DFT results

NiCuAl$_2$ in P2/m
functional: PET-OMat-S (machine-learned potential)
frequency of the lowest Γ-point optical mode (negative values denote imaginary frequencies): 119.9 1/cm

CV$_2$ in P-3m1
functional: PBE
frequency of the lowest Γ-point optical mode (negative values denote imaginary frequencies): 217.2 1/cm

RuIr in P4/mmm, +2.25% biaxial strain in the (001) plane, other dimensions held
functional: PBEsol
frequency of the lowest Γ-point optical mode (negative values denote imaginary frequencies): 140.6 1/cm

TeMoO$_6$ in P4mm, on the lattice of WMoO6
functional: PBEsol
remark: doubtful
frequency of the lowest Γ-point optical mode (negative values denote imaginary frequencies): -119.8 1/cm

Pt3Ni3As2 in P-4m2
functional: PET-OMat-S (machine-learned potential)
frequency of the lowest Γ-point optical mode (negative values denote imaginary frequencies): -39.19 1/cm

Ce$_3$ZrO$_8$ in P4/mmm
functional: PBE+U
frequency of the lowest Γ-point optical mode (negative values denote imaginary frequencies): -73.12 1/cm

SbB$_7$N$_8$ in Cmm2
functional: GFN1-xTB (tight binding)
frequency of the lowest Γ-point optical mode (negative values denote imaginary frequencies): -551.4 1/cm

CdMg$_3$S$_2$Se$_2$ in P3m1
functional: PET-OMAD-S (machine-learned potential)
frequency of the lowest Γ-point optical mode (negative values denote imaginary frequencies): 32.15 1/cm

PdPtNi$_2$ in R-3m
functional: EAM (force field)
frequency of the lowest Γ-point optical mode (negative values denote imaginary frequencies): 58.99 1/cm

β-Sn$_3$N$_4$
functional: MACE-MPA-0 (machine-learned potential)
frequency of the lowest Γ-point optical mode (negative values denote imaginary frequencies): -47.72 1/cm

CuAu-type PtNi, at 8 GPa
functional: SevenNet-0 (machine-learned potential)
frequency of the lowest Γ-point optical mode (negative values denote imaginary frequencies): 147.8 1/cm

ZrSiTe, sheet
functional: WC
remark: doubtful: differences from other cells or methods may come from unequal k-meshes, smearings or other settings
frequency of the lowest Γ-point optical mode (negative values denote imaginary frequencies): 65.77 1/cm

TiWS3Se in P3m1
functional: GFN1-xTB (tight binding)
frequency of the lowest Γ-point optical mode (negative values denote imaginary frequencies): 15.96 1/cm

CuAu-ordered Ga2PAs in P-4m2, -3% biaxial strain in the (001) plane, other dimensions held
functional: PBE
frequency of the lowest Γ-point optical mode (negative values denote imaginary frequencies): 77.74 1/cm

Ge2Si3 in R-3m
functional: GFN1-xTB (tight binding)
frequency of the lowest Γ-point optical mode (negative values denote imaginary frequencies): 51.21 1/cm

TaS$_2$, two-dimensional (2D) nanosheet, +0.75% biaxial strain in its plane
functional: PBEsol
frequency of the lowest Γ-point optical mode (negative values denote imaginary frequencies): 220.2 1/cm